Computed values

r²SCAN with HSE06 band edges run on β-SiC, carbon-site hydrogen (H_C) (remark: further charges may be stable) finished: zero phonon line (electron capture at charge +3) = 1.28 eV, relaxation energy (electron capture at charge +3) = 0.59 eV, mean phonon energy (electron capture at charge +3) = 49 meV, lower bound on the Huang Rhys factor (electron capture at charge +3) = 12.0, classical barrier to nonradiative capture (electron capture at charge +3) = 0.20 eV, emission peak if radiative (electron capture at charge +3) = 0.69 eV
DD-RSH-CAM run on 2H-MoSe2 (P63/mmc), Se vacancy finished: zero phonon line (hole capture at charge -1) = 0.76 eV, relaxation energy (hole capture at charge -1) = 0.08 eV, emission peak if radiative (hole capture at charge -1) = 0.68 eV, emission width at 300 K (hole capture at charge -1) = 0.15 eV
r²SCAN with HSE06 band edges run on Ba3ZnPtO6 (R-3c), Ba vacancy (remark: further charges may be stable) finished: zero phonon line (electron capture at charge -1) = 3.44 eV, relaxation energy (electron capture at charge -1) = 0.68 eV, mean phonon energy (electron capture at charge -1) = 62 meV, lower bound on the Huang Rhys factor (electron capture at charge -1) = 10.8, classical barrier to nonradiative capture (electron capture at charge -1) = 2.82 eV, emission peak if radiative (electron capture at charge -1) = 2.76 eV
r²SCAN with HSE06 band edges run on coesite (SiO2), silicon-site boron (B_Si), 8f site at (0.22, 0.41, 0.46) (remark: further charges may be stable) finished: zero phonon line (electron capture at charge 0) = 5.04 eV, relaxation energy (electron capture at charge 0) = 1.47 eV, mean phonon energy (electron capture at charge 0) = 104 meV, lower bound on the Huang Rhys factor (electron capture at charge 0) = 14.2, classical barrier to nonradiative capture (electron capture at charge 0) = 2.17 eV, emission peak if radiative (electron capture at charge 0) = 3.57 eV